Calculated properties

YTlGeI6 in P312 by r2SCAN → computed direct band gap 3.115 eV
NaAgTiF6 in P312 by HSE06 → computed direct band gap 4.747 eV, VRH shear modulus G 8.47 GPa, Young's modulus (Voigt–Reuss–Hill average) 22.92 GPa, elastic constant C11 49.50 GPa, elastic constant C12 30.58 GPa, elastic constant C13 13.12 GPa
Mg2Pb2SnS5 in R3m by HISS → computed direct band gap 1.446 eV
ordered Cd0.25Zn0.75Se0.25Te0.75 in Amm2, biaxially strained by +0.5% in the (010) plane by r2SCAN → computed direct band gap 1.307 eV
Ag4Cl3Br in I-42m, +1.5% uniaxial strain along [001] by HSE06 → computed direct band gap 2.628 eV
ordered Mg0.25Cd0.75S in P-43m by MN15-L → computed direct band gap 2.296 eV
Li2MgCdSb2 in P-4m2 by revPBE0 → computed direct band gap 2.331 eV
Na3TeO3F3 in R3 by HSE12s+SOC → computed direct band gap 4.961 eV
Pb4CdSe2Te3 in R3m by HSE06 → computed direct band gap 1.115 eV
Au4SnSiS6 in Cm by HISS (remark: doubtful: it relaxed to a cell whose proportions differ from the given one's by over 8%) → computed direct band gap 2.812 eV, hole effective mass mh* harmonically averaged over directions 0.798 m_0
ordered Mg0.25Cd0.75Se0.25Te0.75 in Pm, at the lattice parameters of MgCd3STe3 by LAK → computed direct band gap 1.398 eV
GeCO2Cl in C2/m, at the lattice parameters of PbCO2Cl by r2SCAN+rVV10 → computed direct band gap 2.769 eV